At the transition-state theory on rev-vdW-DF2//r²SCAN+rVV10 level, the reaction Mg-O-H* + SiH3(NiPr2) → Mg-O-SiH3* + HNiPr2 (next cycle's ligand exchange; following O-H* + MgCp2 → O-Mg(C5H5)* + CpH and then O-Mg(C5H5)* + H2O → O-Mg(OH)* + CpH; the grafted Mg is bonded to two O and one OH of the surface) on (101) face of α-cristobalite (SiO2) bearing 4.9 single silanols (≡Si–OH) per square nanometre (1.63 nm² cell) (remark: r2SCAN+rVV10 missed its lab check on barriers; a higher saddle may lie on the way; the reference surface relaxed to a lower form; the starting fragment isn't quite the equation's; the surface rearranged as it relaxed) shows a base-10 logarithm of the forward reaction rate constant (s⁻¹) from the adsorbed complex at 100 °C of 4.4, a base-10 logarithm of the forward reaction rate constant (s⁻¹) from the adsorbed complex at 200 °C of 6.0, a base-10 logarithm of the forward reaction rate constant (s⁻¹) from the adsorbed complex at 300 °C of 7.1 and a base-10 logarithm of the forward reaction rate constant (s⁻¹) from the adsorbed complex at 400 °C of 7.8.